{"compound": "monoclinic HfO2 with a fluorinated (001) face carrying bridging fluorine at an areal density of 7.6 nm⁻²", "system": "Cl atom (bonded to Cl, and to Hf of the surface) of intact adsorbed Cl2, coverage 0.95 per nm²", "method": "PBEsol ΔSCF on r²SCAN+rVV10 geometries", "remark": "its lab check passed, but had no case like this; one of several forms of this termination; the surface is metastable, as it has a lower form; less sure, as electrons probably drifted into a level that the hole pulls down", "Cl 2p3/2 core ionization energy (relative to the vacuum level of the surface with no adsorbate, calibrated using one experimental peak) [eV]": 206.77}